Calculated properties

crystal; symmetry; case; theory; remark; result
BaMn₂P₂; I4/mmm; -; GGA-PBEsol; -; net magnetization 0.55 Bohr magnetons per atom
Ga6Te3Se2S; -; sheet; GGA-PBE; doubtful: the cell and its end members may not have kept one structure; mixing enthalpy ΔH_mix with respect to Ga₂TeSe and Ga₂TeS in the same 2D structure -1.741 meV atom⁻¹
In3AlGa2S3Se3; Cm; sheet, 2 layers; PBE0@PBE; doubtful; valence band maximum below the vacuum level 6.00 eV
LiGeSi; R3m; (112̄0) facet, d_slab = 11.6 Å; GGA-PBE; -; E_vac − EF 4.23 eV
Li₃Ag; Fm3̄m; (110) facet, d_slab = 11.3 Å; AM05; -; surface formation energy 0.73 J/m²
gold (Au); Im3̄m; (110) facet, d_slab = 11.5 Å; GGA-PBEsol; -; "average nearest-neighbor distance 2.805 Å; film thickness t from the outermost nuclear positions 9.163 Å; minimum interatomic distance 2.804 Å"
Sb2SeTe2; R3m; Ge substituting for Sb (next to 3 Se and 3 Te), 1 in 14; PBE+D3(BJ); doubtful; substitution energy E_sub 0.28 eV
InGaAl₂Se₆; P1; -; HSE; -; calculated Eg 2.28 eV
β-GaSe; P63/mmc; sheet, 2 layers; PBE+D3(BJ); -; "average nearest-neighbor distance 2.462 Å; distance between the outermost atomic planes 12.80 Å; average layer spacing d_avg 7.989 Å"
2H-vanadium(IV) sulfide; -; two-dimensional (2D) nanosheet, 4-layer; rev-vdW-DF2; -; E_vac − EF 6.21 eV
CoCu2; I4/mmm; (001) surface, 16.8 Å film; GGA-PBE; -; surface formation energy 1.48 J/m²
AgCoGaO₃; Pmn2₁; (100) facet, d_slab = 6.0 Å; r2SCAN+rVV10; doubtful: it includes the strain energy of another functional's geometry; surface formation energy 0.90 J/m²
Zn₃Al₅; P2/m; Ga_Zn center (next to 8 Al and 4 Zn), 1 out of 12; r²SCAN; -; "unit-cell edge length a 4.804 Å; b lattice parameter 2.805 Å; unit cell dimension c 9.204 Å; mean dopant-site bond length (CN = 12) 2.818 Å; volumetric strain based on volume per atom 0.420 %"
Hf₂PtNiSn₂; R3m; (112̄0) facet, d_slab = 8.7 Å; GGA-PBEsol; -; calculated Eg 0.00 eV
In₆Ga₂Se₆TeS; -; two-dimensional (2D) nanosheet; revTPSS; doubtful; valence band maximum below the vacuum level 5.84 eV
NbPBr; P6̄m2; neutral V_Nb center (next to 6 P), (0001)-oriented, in-plane biaxial strain of -0.75%, supercell size 24 atoms; PBE+D3(BJ); -; "mean radial displacement of the defect's first coordination shell (positive outward) -0.557 Å; displacement d_max of the most displaced host atom 0.588 Å"